Relaxed structures from a DFT study of a Ga vacancy near the interface of pseudomorphic Al0.25Ga0.75N on GaN(0001)

They can include metastable forms and reference structures, such as a clean host or a free molecule. Learned potentials proposed many of the starting structures, and made any amorphous part.

A periodic cell (Al20Ga139N160, charge -2, net moment 1 μB), relaxed in r2SCAN:
319
Lattice="12.7344 0 0 0 11.0283 0 0 0 25.7721" pbc="T T T"
N 3.189 1.814 0.676
N 6.367 1.842 0.717
N 9.547 1.841 0.672
N 12.73 1.822 0.718
N 4.792 4.599 0.719
N 7.956 4.599 0.724
N 11.131 4.6 0.719
N 3.196 7.363 0.718
N 6.369 7.352 0.674
N 9.545 7.354 0.72
N 12.717 7.364 0.675
N 1.591 10.102 0.716
N 4.782 10.103 0.724
N 7.958 10.109 0.719
N 11.129 10.107 0.724
N 1.595 4.593 0.943
Ga 1.594 0.918 1.321
Ga 4.774 0.915 1.327
Ga 7.962 0.925 1.325
Ga 11.134 0.92 1.323
Ga 3.211 3.651 1.285
Ga 6.369 3.679 1.338
Ga 9.549 3.675 1.324
Ga 12.709 3.659 1.3
Ga 4.776 6.433 1.325
Ga 7.953 6.436 1.332
Ga 11.147 6.434 1.325
Ga 1.586 6.466 1.282
Ga 3.185 9.19 1.335
Ga 6.368 9.18 1.333
Ga 9.547 9.188 1.344
Ga 12.728 9.188 1.325
N 1.593 0.917 3.295
N 4.777 0.916 3.297
N 7.96 0.918 3.295
N 11.136 0.918 3.296
N 3.194 3.666 3.287
N 6.37 3.674 3.304
N 9.547 3.673 3.296
N 12.724 3.67 3.295
N 1.588 6.446 3.286
N 4.778 6.434 3.297
N 7.956 6.434 3.3
N 11.141 6.435 3.297
N 3.184 9.193 3.303
N 6.368 9.186 3.3
N 9.547 9.188 3.307
N 12.731 9.191 3.297
Ga 3.183 1.836 3.917
Ga 6.367 1.837 3.92
Ga 9.55 1.838 3.923
Ga 12.733 1.836 3.913
Ga 1.593 4.595 3.884
Ga 4.773 4.593 3.914
Ga 7.959 4.594 3.921
Ga 11.141 4.594 3.914
Ga 6.365 7.35 3.927
Ga 9.55 7.35 3.923
Ga 0 7.352 3.917
Ga 3.181 7.351 3.913
Ga 1.59 10.109 3.918
Ga 4.775 10.108 3.921
Ga 7.957 10.11 3.923
Ga 11.141 10.11 3.92
N 3.183 1.836 5.884
N 6.367 1.837 5.886
N 9.549 1.837 5.887
N 12.733 1.836 5.882
N 1.591 4.594 5.867
N 4.775 4.595 5.883
N 7.958 4.595 5.887
N 11.14 4.595 5.883
N 3.183 7.351 5.882
N 6.367 7.352 5.89
N 9.549 7.351 5.888
N 12.732 7.352 5.884
N 1.59 10.108 5.885
N 4.775 10.108 5.886
N 7.957 10.109 5.887
N 11.141 10.109 5.886
Ga 1.59 0.918 6.51
Ga 4.774 0.918 6.512
Ga 7.957 0.919 6.515
Ga 11.142 0.919 6.512
Ga 0.002 3.677 6.503
Ga 3.179 3.677 6.504
Ga 6.365 3.676 6.513
Ga 9.55 3.676 6.513
Ga 1.591 6.429 6.504
Ga 4.772 6.431 6.511
Ga 7.958 6.432 6.515
Ga 11.142 6.431 6.511
Ga -0.001 9.189 6.511
Ga 3.182 9.188 6.511
Ga 6.366 9.19 6.515
Ga 9.55 9.19 6.515
N 1.59 0.918 8.471
N 4.774 0.918 8.473
N 7.957 0.918 8.475
N 11.141 0.918 8.473
N -0.001 3.675 8.47
N 3.181 3.676 8.468
N 6.365 3.675 8.476
N 9.549 3.675 8.473
N 1.59 6.431 8.468
N 4.774 6.432 8.472
N 7.957 6.432 8.475
N 11.141 6.432 8.472
N 3.182 9.189 8.475
N 6.366 9.19 8.475
N 9.549 9.189 8.477
N 12.732 9.189 8.472
Ga -0.001 1.837 9.105
Ga 3.182 1.838 9.102
Ga 6.365 1.836 9.108
Ga 9.55 1.837 9.106
Ga 1.591 4.595 9.104
Ga 4.771 4.594 9.105
Ga 7.959 4.594 9.108
Ga 11.141 4.594 9.105
Ga 3.181 7.349 9.105
Ga 9.55 7.35 9.108
Ga -0.001 7.35 9.102
Ga 6.365 7.351 9.106
Ga 1.589 10.109 9.106
Ga 4.774 10.109 9.108
Ga 7.956 10.109 9.109
Ga 11.143 10.109 9.107
N 3.182 1.837 11.057
N 6.365 1.834 11.065
N 9.549 1.837 11.06
N 12.733 1.834 11.062
N 1.592 4.595 11.061
N 4.771 4.595 11.063
N 7.96 4.595 11.065
N 11.139 4.595 11.063
N 3.182 7.348 11.062
N 9.549 7.349 11.065
N 6.365 7.351 11.06
N 12.733 7.351 11.057
N 1.588 10.11 11.063
N 4.776 10.11 11.065
N 7.955 10.11 11.066
N 11.143 10.11 11.064
Ga 1.591 0.919 11.704
Ga 4.771 0.919 11.706
Ga 7.959 0.919 11.707
Ga 11.14 0.919 11.706
Ga 3.181 3.673 11.704
Ga 6.365 3.675 11.695
Ga 9.549 3.673 11.706
Ga 12.733 3.675 11.693
Ga 1.588 6.433 11.704
Ga 4.774 6.433 11.705
Ga 7.955 6.433 11.706
Ga 11.143 6.433 11.705
Ga 3.181 9.189 11.694
Ga 6.365 9.188 11.707
Ga 9.549 9.189 11.696
Ga 12.733 9.187 11.705
N 6.365 3.675 13.639
N 12.732 3.675 13.636
N 3.181 9.189 13.637
N 9.548 9.19 13.639
N 1.621 0.936 13.66
N 4.742 0.936 13.662
N 7.988 0.936 13.663
N 11.109 0.936 13.662
N 3.181 3.639 13.66
N 9.548 3.639 13.662
N 1.559 6.45 13.659
N 7.925 6.45 13.662
N 4.804 6.45 13.661
N 11.171 6.45 13.661
N 6.365 9.153 13.664
N 12.732 9.153 13.661
Al 3.181 1.837 14.273
Ga 6.365 1.838 14.289
Al 9.549 1.837 14.274
Ga 12.733 1.838 14.287
Ga 1.589 4.594 14.286
Ga 4.773 4.594 14.288
Ga 7.956 4.594 14.288
Ga 11.141 4.594 14.287
Ga 3.181 7.351 14.287
Al 6.365 7.351 14.274
Ga 9.549 7.352 14.288
Al 12.733 7.351 14.273
Ga 1.59 10.108 14.287
Ga 4.772 10.108 14.289
Ga 7.957 10.108 14.29
Ga 11.14 10.108 14.288
N 3.182 1.837 16.159
N 9.548 1.837 16.161
N 6.365 1.873 16.237
N 12.732 1.873 16.234
N 1.558 4.576 16.231
N 4.804 4.576 16.235
N 7.925 4.576 16.236
N 11.171 4.576 16.234
N 3.181 7.387 16.234
N 6.365 7.352 16.161
N 9.548 7.388 16.236
N 12.733 7.351 16.158
N 1.621 10.089 16.234
N 4.741 10.09 16.237
N 7.987 10.091 16.239
N 11.109 10.09 16.236
Al -0.001 3.676 16.849
Al 3.18 9.188 16.85
Al 9.549 9.19 16.85
Ga 1.597 0.921 16.855
Ga 4.765 0.923 16.857
Ga 7.963 0.924 16.858
Ga 11.134 0.922 16.856
Ga 3.179 3.668 16.857
Al 6.363 3.676 16.851
Ga 9.549 3.668 16.855
Ga 1.583 6.434 16.857
Ga 4.778 6.435 16.856
Ga 7.95 6.436 16.855
Ga 11.148 6.436 16.853
Ga 6.364 9.181 16.856
Ga 12.733 9.181 16.856
N -0.001 3.675 18.727
N 6.363 3.675 18.732
N 3.18 9.188 18.73
N 9.548 9.19 18.733
N 1.624 0.934 18.796
N 4.739 0.937 18.801
N 7.989 0.939 18.805
N 11.105 0.937 18.799
N 3.179 3.636 18.797
N 9.547 3.636 18.798
N 1.556 6.449 18.796
N 4.806 6.451 18.797
N 7.923 6.451 18.801
N 11.173 6.454 18.794
N 6.364 9.151 18.802
N 12.732 9.151 18.8
Ga 0.001 1.846 19.423
Al 3.178 1.84 19.424
Ga 6.361 1.847 19.426
Al 9.551 1.84 19.422
Ga 1.583 4.591 19.444
Ga 4.772 4.59 19.431
Ga 7.95 4.589 19.424
Ga 11.151 4.591 19.422
Al 0.001 7.348 19.423
Al 6.362 7.349 19.418
Ga 3.177 7.354 19.431
Ga 9.551 7.357 19.422
Ga 1.596 10.103 19.427
Ga 4.762 10.104 19.425
Ga 7.963 10.106 19.422
Ga 11.137 10.106 19.426
N 3.176 1.832 21.293
N 9.551 1.841 21.302
N 12.726 7.348 21.291
N 6.367 7.353 21.298
N 0.003 1.866 21.354
N 6.362 1.878 21.373
N 1.553 4.573 21.37
N 4.804 4.579 21.363
N 7.923 4.575 21.368
N 11.17 4.583 21.353
N 3.185 7.385 21.362
N 9.545 7.392 21.368
N 1.621 10.08 21.372
N 4.74 10.088 21.369
N 7.988 10.094 21.371
N 11.105 10.09 21.369
Ga 1.597 0.923 21.986
Ga 4.752 0.929 21.993
Ga 7.964 0.93 21.984
Ga 11.145 0.93 21.996
Al 0.003 3.676 22.033
Al 6.354 3.683 21.991
Ga 9.561 3.676 21.996
Ga 4.772 6.431 21.984
Ga 7.949 6.435 21.98
Ga 11.155 6.434 21.983
Al 3.179 9.176 21.991
Ga 6.361 9.181 21.981
Al 9.549 9.191 21.981
Ga 12.732 9.165 21.992
Ga 3.156 3.675 22.062
Ga 1.578 6.412 22.062
N 12.586 3.588 23.828
N 1.626 0.922 23.936
N 4.76 0.905 23.942
N 7.99 0.94 23.937
N 11.084 0.916 23.941
N 3.333 3.538 23.916
N 9.523 3.646 23.942
N 6.39 3.686 23.874
N 4.818 6.458 23.934
N 7.921 6.456 23.934
N 11.164 6.46 23.933
N 1.548 6.63 23.914
N 6.376 9.141 23.934
N 3.205 9.209 23.875
N 9.536 9.183 23.871
N 12.7 9.176 23.942
Al 3.186 1.846 24.53
Al 9.554 1.85 24.532
Ga 0.008 1.879 24.512
Ga 6.355 1.856 24.521
Ga 4.742 4.582 24.515
Ga 7.954 4.594 24.531
Ga 11.189 4.58 24.514
Al 0.013 7.348 24.529
Ga 3.155 7.333 24.513
Al 6.362 7.345 24.539
Ga 9.552 7.35 24.528
Ga 1.592 10.095 24.518
Ga 4.778 10.098 24.532
Ga 7.96 10.109 24.528
Ga 11.123 10.113 24.531

A periodic cell (Al20Ga139N160, charge -2, net moment 1 μB), relaxed in r2SCAN:
319
Lattice="12.7344 0 0 0 11.0283 0 0 0 25.7721" pbc="T T T"
N 3.186 1.821 0.686
N 6.366 1.842 0.723
N 9.547 1.839 0.675
N 12.728 1.825 0.724
N 4.786 4.596 0.729
N 7.956 4.596 0.726
N 11.141 4.594 0.721
N 3.193 7.362 0.721
N 6.369 7.353 0.678
N 9.549 7.352 0.723
N 12.728 7.357 0.675
N 1.592 10.104 0.721
N 4.779 10.109 0.728
N 7.959 10.109 0.722
N 11.132 10.105 0.729
N 1.608 4.58 0.885
Ga 1.587 0.921 1.337
Ga 4.768 0.921 1.343
Ga 7.965 0.925 1.336
Ga 11.14 0.923 1.333
Ga 0.037 3.688 1.304
Ga 3.16 3.68 1.321
Ga 9.562 3.676 1.33
Ga 1.59 6.393 1.28
Ga 4.769 6.437 1.339
Ga 7.955 6.435 1.338
Ga 11.159 6.428 1.329
Ga -0.001 9.174 1.331
Ga 3.18 9.183 1.344
Ga 6.366 9.183 1.34
Ga 6.366 3.68 1.353
Ga 9.551 9.185 1.35
N 1.594 0.917 3.305
N 4.779 0.914 3.307
N 7.96 0.918 3.301
N 11.135 0.915 3.302
N 3.212 3.656 3.323
N 6.373 3.675 3.312
N 9.547 3.673 3.3
N 12.715 3.661 3.317
N 4.779 6.433 3.306
N 7.957 6.433 3.303
N 11.143 6.434 3.301
N 1.591 6.456 3.305
N 3.187 9.194 3.309
N 6.369 9.185 3.304
N 9.547 9.187 3.311
N 12.731 9.191 3.302
Ga 3.186 1.836 3.934
Ga 6.367 1.837 3.929
Ga 9.552 1.839 3.928
Ga 12.731 1.84 3.923
Ga 1.594 4.594 3.858
Ga 4.776 4.591 3.932
Ga 7.963 4.594 3.927
Ga 11.147 4.59 3.921
Ga 0.006 7.35 3.923
Ga 3.176 7.35 3.922
Ga 6.366 7.348 3.932
Ga 9.555 7.347 3.926
Ga 1.59 10.108 3.924
Ga 4.776 10.107 3.928
Ga 7.958 10.108 3.928
Ga 11.143 10.108 3.925
N -0.001 1.831 5.894
N 3.184 1.83 5.9
N 6.368 1.837 5.894
N 9.55 1.837 5.893
N 1.593 4.594 5.867
N 4.781 4.596 5.899
N 7.96 4.594 5.893
N 11.139 4.596 5.893
N 3.188 7.353 5.894
N 6.369 7.352 5.895
N 9.549 7.351 5.892
N 12.731 7.353 5.894
N 1.591 10.106 5.892
N 4.777 10.107 5.894
N 7.958 10.109 5.892
N 11.141 10.108 5.891
Ga 1.59 0.915 6.518
Ga 4.775 0.917 6.521
Ga 7.959 0.919 6.519
Ga 11.143 0.918 6.517
Ga 0.006 3.678 6.5
Ga 3.177 3.678 6.503
Ga 6.368 3.676 6.521
Ga 9.553 3.676 6.518
Ga 1.592 6.425 6.501
Ga 4.775 6.433 6.519
Ga 7.96 6.431 6.519
Ga 11.143 6.431 6.516
Ga -0.001 9.187 6.516
Ga 3.183 9.187 6.518
Ga 6.367 9.189 6.52
Ga 9.551 9.189 6.518
N 1.591 0.917 8.48
N 4.777 0.917 8.482
N 7.958 0.918 8.48
N 11.141 0.918 8.479
N 0 3.675 8.473
N 3.183 3.676 8.473
N 6.368 3.674 8.484
N 9.55 3.675 8.48
N 1.591 6.431 8.471
N 4.776 6.433 8.481
N 7.959 6.432 8.48
N 11.141 6.433 8.479
N -0.001 9.19 8.479
N 3.183 9.19 8.482
N 6.367 9.19 8.481
N 9.55 9.189 8.482
Ga -0.001 1.838 9.106
Ga 3.183 1.839 9.104
Ga 6.367 1.836 9.113
Ga 9.55 1.837 9.109
Ga 1.592 4.595 9.103
Ga 4.772 4.594 9.107
Ga 7.96 4.595 9.112
Ga 11.143 4.594 9.106
Ga 3.181 7.349 9.107
Ga 9.551 7.35 9.111
Ga 0.001 7.35 9.103
Ga 6.367 7.351 9.11
Ga 1.59 10.109 9.11
Ga 4.776 10.109 9.112
Ga 7.957 10.109 9.112
Ga 11.143 10.109 9.11
N 3.183 1.838 11.062
N 6.367 1.835 11.071
N 9.549 1.837 11.065
N 12.733 1.835 11.066
N 1.593 4.596 11.065
N 4.772 4.596 11.068
N 7.96 4.596 11.07
N 11.139 4.596 11.067
N 3.183 7.349 11.067
N 9.55 7.349 11.07
N -0.001 7.351 11.061
N 6.367 7.352 11.065
N 1.589 10.11 11.069
N 4.777 10.11 11.07
N 7.956 10.11 11.07
N 11.143 10.11 11.069
Ga 1.592 0.92 11.705
Ga 4.772 0.92 11.707
Ga 7.96 0.919 11.709
Ga 11.14 0.92 11.706
Ga -0.001 3.676 11.693
Ga 3.182 3.674 11.704
Ga 6.365 3.676 11.696
Ga 9.55 3.674 11.707
Ga 1.589 6.433 11.704
Ga 4.775 6.433 11.706
Ga 7.956 6.434 11.708
Ga 11.144 6.433 11.705
Ga -0.001 9.187 11.705
Ga 3.182 9.189 11.695
Ga 6.366 9.188 11.709
Ga 9.55 9.19 11.697
N 6.365 3.676 13.642
N 12.732 3.676 13.639
N 3.182 9.19 13.64
N 9.548 9.191 13.642
N 1.622 0.937 13.663
N 4.743 0.937 13.666
N 7.988 0.937 13.667
N 11.109 0.937 13.664
N 3.182 3.64 13.663
N 9.549 3.64 13.665
N 1.559 6.451 13.662
N 4.805 6.451 13.665
N 7.926 6.451 13.666
N 11.172 6.451 13.663
N 6.366 9.155 13.667
N 12.732 9.154 13.663
Al 3.182 1.838 14.272
Ga 6.365 1.839 14.289
Al 9.549 1.838 14.274
Ga 12.733 1.838 14.285
Ga 1.59 4.595 14.284
Ga 4.774 4.595 14.287
Ga 7.957 4.595 14.287
Ga 11.141 4.595 14.285
Ga 3.182 7.353 14.285
Al 6.366 7.352 14.274
Ga 9.549 7.353 14.287
Al 12.733 7.352 14.271
Ga 1.59 10.109 14.284
Ga 4.773 10.109 14.288
Ga 7.958 10.109 14.29
Ga 11.141 10.109 14.287
N 3.183 1.838 16.16
N 9.548 1.838 16.162
N 6.366 1.875 16.239
N 12.732 1.873 16.235
N 1.559 4.577 16.232
N 4.805 4.577 16.236
N 7.925 4.578 16.238
N 11.171 4.577 16.234
N 3.182 7.389 16.234
N 6.366 7.354 16.163
N 9.547 7.39 16.236
N 12.732 7.353 16.158
N 1.621 10.091 16.233
N 4.743 10.092 16.238
N 7.988 10.093 16.241
N 11.109 10.091 16.236
Ga 1.596 0.921 16.85
Al 6.365 3.677 16.848
Al 12.732 3.676 16.844
Ga 11.147 6.438 16.848
Al 3.18 9.191 16.846
Al 9.549 9.191 16.849
Ga 4.766 0.923 16.854
Ga 7.964 0.925 16.857
Ga 11.133 0.923 16.853
Ga 3.18 3.67 16.852
Ga 9.549 3.669 16.852
Ga 1.583 6.437 16.85
Ga 4.78 6.438 16.851
Ga 7.951 6.438 16.854
Ga 6.365 9.184 16.855
Ga 12.732 9.183 16.852
N 6.365 3.677 18.732
N 12.731 3.676 18.723
N 3.181 9.192 18.728
N 9.548 9.192 18.733
N 1.624 0.935 18.793
N 4.741 0.939 18.801
N 7.989 0.941 18.806
N 11.104 0.938 18.797
N 3.18 3.639 18.797
N 9.546 3.638 18.797
N 1.556 6.454 18.791
N 4.809 6.454 18.794
N 7.924 6.453 18.802
N 11.171 6.456 18.79
N 6.365 9.154 18.804
N 12.731 9.155 18.797
Ga -0.001 1.845 19.416
Al 3.178 1.838 19.413
Ga 6.363 1.848 19.424
Al 9.551 1.841 19.422
Ga 1.578 4.596 19.425
Ga 4.777 4.595 19.417
Ga 7.952 4.591 19.424
Ga 11.147 4.595 19.415
Ga 3.179 7.359 19.422
Al 6.364 7.352 19.418
Ga 9.552 7.359 19.422
Al 12.732 7.352 19.415
Ga 1.595 10.104 19.425
Ga 4.763 10.106 19.422
Ga 7.964 10.107 19.422
Ga 11.136 10.107 19.426
N 3.176 1.835 21.289
N 9.55 1.843 21.302
N 0.002 1.863 21.346
N 11.167 4.585 21.346
N 6.367 7.356 21.299
N 12.722 7.352 21.28
N 6.361 1.88 21.374
N 1.55 4.579 21.359
N 4.804 4.582 21.358
N 7.922 4.577 21.371
N 3.192 7.392 21.351
N 9.545 7.393 21.368
N 1.621 10.083 21.371
N 4.739 10.094 21.369
N 7.989 10.096 21.372
N 11.105 10.091 21.369
Ga 1.59 0.921 21.986
Ga 4.755 0.929 21.987
Ga 7.966 0.932 21.986
Ga 11.143 0.93 21.998
Ga 3.152 3.683 21.972
Al 6.356 3.684 21.986
Ga 9.563 3.677 21.998
Al 12.729 3.672 22.013
Ga 1.578 6.434 22.044
Ga 4.771 6.441 21.982
Ga 7.95 6.439 21.984
Ga 11.156 6.435 21.984
Al 3.178 9.18 21.993
Ga 6.362 9.185 21.983
Al 9.55 9.191 21.985
Ga 12.73 9.166 21.995
N 12.583 3.572 23.804
N 1.617 0.923 23.935
N 4.746 0.935 23.939
N 7.985 0.944 23.939
N 11.08 0.913 23.942
N 3.386 3.514 23.863
N 9.523 3.647 23.942
N 6.366 3.687 23.875
N 4.816 6.466 23.932
N 7.918 6.458 23.937
N 11.169 6.457 23.931
N 1.558 6.633 23.884
N 3.205 9.219 23.875
N 6.37 9.153 23.936
N 9.535 9.182 23.873
N 12.7 9.171 23.942
Al 9.553 1.849 24.541
Ga 6.359 1.854 24.538
Ga 12.73 1.875 24.531
Ga 7.955 4.599 24.541
Ga 11.206 4.582 24.528
Al 0.026 7.337 24.534
Ga 3.144 7.34 24.526
Ga 9.558 7.348 24.536
Al 6.363 7.356 24.547
Ga 1.585 10.089 24.529
Ga 4.772 10.106 24.543
Ga 7.962 10.11 24.537
Ga 11.124 10.109 24.541
Al 3.161 1.801 24.57
Ga 4.774 4.627 24.557

A periodic cell (Al20Ga139N160, charge -1), relaxed in r2SCAN:
319
Lattice="12.7344 0 0 0 11.0283 0 0 0 25.7721" pbc="T T T"
N 3.132 1.805 0.742
N 6.346 1.845 0.703
N 9.526 1.836 0.669
N 12.705 1.816 0.729
N 4.782 4.575 0.706
N 7.964 4.599 0.729
N 11.144 4.588 0.72
N 6.362 7.347 0.668
N 12.725 7.347 0.675
N 3.19 7.354 0.72
N 9.547 7.352 0.721
N 1.574 10.092 0.729
N 4.766 10.106 0.733
N 7.947 10.107 0.721
N 11.122 10.101 0.728
N 1.606 4.571 0.851
Ga 4.753 0.937 1.344
Ga 7.949 0.925 1.337
Ga 11.116 0.918 1.343
Ga 0.038 3.685 1.31
Ga 3.147 3.69 1.346
Ga 9.566 3.672 1.338
Ga 1.577 6.375 1.292
Ga 4.766 6.42 1.337
Ga 7.96 6.434 1.347
Ga 11.155 6.419 1.333
Ga 12.711 9.158 1.344
Ga 1.533 0.897 1.39
Ga 6.372 3.684 1.361
Ga 3.141 9.165 1.376
Ga 6.38 9.168 1.363
Ga 9.545 9.182 1.357
N 1.575 0.905 3.333
N 4.77 0.909 3.295
N 7.947 0.915 3.296
N 11.121 0.91 3.306
N 3.207 3.653 3.329
N 6.369 3.671 3.31
N 9.543 3.667 3.301
N 12.712 3.656 3.319
N 1.585 6.448 3.306
N 4.774 6.424 3.298
N 7.951 6.432 3.304
N 11.136 6.428 3.302
N 3.177 9.187 3.317
N 6.359 9.18 3.306
N 9.537 9.184 3.311
N 12.72 9.184 3.306
Ga 3.175 1.83 3.943
Ga 6.358 1.833 3.936
Ga 9.541 1.835 3.936
Ga 12.713 1.839 3.942
Ga 1.585 4.589 3.879
Ga 4.772 4.586 3.943
Ga 7.961 4.59 3.933
Ga 11.143 4.585 3.928
Ga 3.171 7.337 3.932
Ga 6.359 7.34 3.941
Ga 9.55 7.343 3.934
Ga 12.733 7.341 3.933
Ga 1.575 10.096 3.948
Ga 4.767 10.104 3.939
Ga 7.953 10.107 3.937
Ga 11.133 10.104 3.935
N 3.179 1.826 5.901
N 6.36 1.833 5.892
N 9.542 1.833 5.894
N 12.725 1.828 5.903
N 1.589 4.589 5.873
N 4.777 4.593 5.901
N 7.955 4.591 5.893
N 11.134 4.592 5.894
N 3.184 7.347 5.895
N 6.363 7.348 5.895
N 9.545 7.348 5.893
N 12.726 7.348 5.897
N 1.585 10.099 5.902
N 4.771 10.105 5.894
N 7.952 10.106 5.893
N 11.135 10.104 5.895
Ga 1.583 0.912 6.526
Ga 4.77 0.914 6.529
Ga 7.952 0.916 6.526
Ga 11.135 0.914 6.527
Ga 0 3.675 6.512
Ga 3.174 3.674 6.512
Ga 6.364 3.672 6.527
Ga 9.548 3.673 6.524
Ga 1.587 6.421 6.511
Ga 4.771 6.428 6.528
Ga 7.956 6.428 6.525
Ga 11.138 6.427 6.523
Ga 3.179 9.182 6.527
Ga 6.362 9.186 6.526
Ga 9.545 9.185 6.525
Ga 12.726 9.181 6.527
N 1.588 0.914 8.483
N 4.774 0.915 8.484
N 7.955 0.915 8.482
N 11.137 0.915 8.483
N 3.181 3.673 8.476
N 6.366 3.672 8.486
N 9.547 3.672 8.481
N 12.732 3.674 8.478
N 1.59 6.429 8.475
N 4.774 6.43 8.484
N 7.956 6.43 8.481
N 11.138 6.43 8.481
N 3.181 9.187 8.486
N 6.364 9.187 8.482
N 9.546 9.187 8.484
N 12.73 9.187 8.484
Ga 3.18 1.836 9.11
Ga 6.364 1.833 9.117
Ga 9.547 1.835 9.113
Ga 12.731 1.836 9.111
Ga 1.591 4.593 9.109
Ga 4.77 4.591 9.113
Ga 7.958 4.593 9.116
Ga 11.14 4.592 9.111
Ga 3.179 7.346 9.113
Ga 6.365 7.349 9.114
Ga 9.549 7.347 9.115
Ga 12.733 7.347 9.109
Ga 1.587 10.106 9.116
Ga 4.774 10.106 9.117
Ga 7.955 10.107 9.116
Ga 11.14 10.106 9.116
N -0.001 1.834 11.069
N 3.183 1.836 11.065
N 6.367 1.834 11.073
N 9.549 1.837 11.066
N 1.594 4.595 11.067
N 4.773 4.595 11.07
N 7.961 4.596 11.071
N 11.14 4.595 11.068
N 0 7.35 11.064
N 3.183 7.348 11.07
N 9.55 7.349 11.072
N 6.367 7.351 11.067
N 1.589 10.108 11.072
N 4.777 10.109 11.072
N 7.956 10.109 11.072
N 11.143 10.108 11.071
Ga 1.592 0.919 11.707
Ga 4.772 0.919 11.709
Ga 7.96 0.918 11.71
Ga 11.14 0.918 11.707
Ga 0 3.675 11.693
Ga 3.183 3.673 11.706
Ga 6.367 3.676 11.697
Ga 9.551 3.673 11.707
Ga 1.59 6.432 11.706
Ga 4.776 6.433 11.708
Ga 7.957 6.433 11.709
Ga 11.144 6.432 11.707
Ga -0.001 9.186 11.707
Ga 3.183 9.188 11.697
Ga 6.367 9.187 11.71
Ga 9.55 9.189 11.699
N 0.002 3.677 13.638
N 6.37 3.677 13.642
N 3.185 9.19 13.642
N 9.551 9.191 13.644
N 1.623 0.937 13.665
N 4.746 0.937 13.667
N 7.992 0.936 13.667
N 11.112 0.936 13.664
N 3.185 3.641 13.664
N 9.553 3.641 13.665
N 1.563 6.452 13.664
N 4.808 6.453 13.667
N 7.929 6.453 13.667
N 11.175 6.452 13.665
N 0 9.153 13.665
N 6.369 9.155 13.668
Ga 0 1.84 14.281
Al 3.185 1.839 14.269
Ga 6.37 1.839 14.283
Al 9.553 1.839 14.27
Ga 1.592 4.596 14.281
Ga 4.778 4.597 14.281
Ga 7.963 4.597 14.283
Ga 11.146 4.595 14.284
Al 0.002 7.352 14.272
Ga 3.184 7.353 14.287
Al 6.369 7.354 14.273
Ga 9.553 7.354 14.285
Ga 1.593 10.107 14.281
Ga 4.776 10.108 14.285
Ga 7.96 10.109 14.288
Ga 11.144 10.109 14.285
N 3.186 1.839 16.159
N 9.554 1.84 16.159
N -0.001 1.877 16.231
N 6.373 1.877 16.235
N 1.564 4.58 16.231
N 4.812 4.582 16.232
N 7.936 4.583 16.234
N 11.18 4.578 16.235
N 0.005 7.352 16.161
N 3.187 7.391 16.24
N 6.372 7.358 16.165
N 9.555 7.392 16.236
N 1.626 10.087 16.232
N 4.747 10.092 16.238
N 7.991 10.093 16.242
N 11.114 10.092 16.237
Ga 1.593 0.918 16.83
Ga 4.775 0.925 16.837
Ga 7.972 0.926 16.845
Ga 11.138 0.924 16.847
Al 0.007 3.679 16.843
Ga 3.187 3.676 16.836
Al 6.375 3.683 16.833
Ga 9.559 3.671 16.845
Ga 4.786 6.441 16.845
Ga 7.958 6.442 16.847
Ga 11.153 6.438 16.845
Ga 0.002 9.182 16.847
Al 3.186 9.193 16.846
Al 9.555 9.193 16.844
Ga 1.589 6.436 16.851
Ga 6.368 9.187 16.854
N 0.015 3.68 18.728
N 6.383 3.688 18.717
N 3.19 9.199 18.737
N 9.553 9.196 18.732
N 1.615 0.927 18.771
N 4.751 0.946 18.789
N 8 0.943 18.797
N 11.109 0.939 18.795
N 3.194 3.644 18.783
N 9.562 3.64 18.792
N 1.567 6.45 18.801
N 4.818 6.46 18.793
N 7.932 6.463 18.799
N 11.18 6.455 18.789
N 0.001 9.151 18.796
N 6.365 9.162 18.813
Ga 0.002 1.846 19.407
Al 3.167 1.835 19.353
Al 9.559 1.845 19.412
Ga 6.38 1.861 19.39
Ga 1.599 4.591 19.433
Ga 4.795 4.598 19.394
Ga 7.973 4.601 19.404
Ga 11.164 4.595 19.413
Al 0.005 7.349 19.41
Ga 3.189 7.361 19.415
Al 6.372 7.356 19.411
Ga 9.563 7.363 19.413
Ga 1.593 10.105 19.414
Ga 4.768 10.123 19.419
Ga 7.971 10.113 19.412
Ga 11.142 10.109 19.417
N 3.136 1.816 21.21
N 9.551 1.846 21.298
N 6.38 1.907 21.341
N 12.732 1.862 21.343
N 4.833 4.58 21.342
N 11.198 4.583 21.347
N 0.002 7.344 21.279
N 6.371 7.364 21.302
N 1.602 4.558 21.39
N 7.96 4.596 21.35
N 3.207 7.403 21.353
N 9.561 7.401 21.363
N 1.618 10.079 21.369
N 4.742 10.141 21.405
N 7.988 10.101 21.372
N 11.108 10.091 21.366
Ga 4.737 1.013 21.9
Ga 3.216 3.618 21.918
Ga 1.575 0.914 21.966
Ga 7.962 0.94 21.964
Ga 11.138 0.928 21.987
Al 0.02 3.665 22.027
Al 6.408 3.709 21.965
Ga 9.589 3.682 21.99
Ga 1.592 6.429 22.031
Ga 4.777 6.433 21.963
Ga 7.971 6.449 21.969
Ga 11.167 6.431 21.979
Al 3.177 9.193 21.975
Ga 6.363 9.197 21.959
Al 9.553 9.196 21.977
Ga 12.726 9.158 21.986
N 4.588 1.637 23.776
N 3.759 3.123 23.758
N 12.63 3.569 23.819
N 1.538 0.887 23.929
N 7.934 0.948 23.928
N 11.041 0.903 23.933
N 9.563 3.645 23.937
N 6.496 3.764 23.853
N 4.808 6.416 23.928
N 7.946 6.48 23.925
N 11.172 6.452 23.929
N 1.55 6.619 23.875
N 6.362 9.139 23.93
N 3.176 9.219 23.87
N 9.52 9.192 23.869
N 12.68 9.154 23.938
Al 9.532 1.853 24.535
Ga 12.66 1.868 24.534
Ga 6.391 1.97 24.529
Ga 4.873 4.557 24.538
Ga 8.039 4.634 24.546
Ga 11.239 4.572 24.526
Al 0.019 7.325 24.535
Ga 3.128 7.262 24.54
Al 6.381 7.305 24.542
Ga 9.574 7.361 24.536
Ga 1.537 10.068 24.546
Ga 7.959 10.12 24.544
Ga 11.11 10.105 24.541
Ga 4.749 9.808 24.645
Al 2.94 1.788 24.688
